DFT results

Q: What does LDA give for a nanosheet of SnGeSe2 (P2_1/m) (1 ML)?
A: The mean electron effective mass is 0.17 m_e.